We ran ωB97X-D3(BJ) on the transition state for conversion of Hf(OH)₃F and H₂O into Hf(OH)₄ and HF by homogeneous vapor-phase protonolysis (on the singlet potential energy surface) and found that its r(Hf–F) for the bond being broken is 2.32 angstrom, its bond order (Mayer) of the Hf–F bond undergoing cleavage is 0.34, its r(H–O) for the bond being broken is 1.29 angstrom, its bond order (Mayer) of the H–O bond undergoing cleavage is 0.36, its distance between the Hf and O atoms of the bond being made is 2.10 angstrom and its Mayer bond order of the incipient Hf···O bond is 0.65. We ran ωB97X-D3(BJ) on the gas-phase abstraction reaction of HfF₄ with GeH₃ to give HfF₃ and GeH₃F and found that its internuclear separation of the reacting Hf–F bond in the first reactant is 1.90 angstrom, its Mayer bond order in reactant 1 of the Hf–F bond involved in the reaction is 0.98 and its Hf Hirshfeld charge (first reactant) is 1.07 e.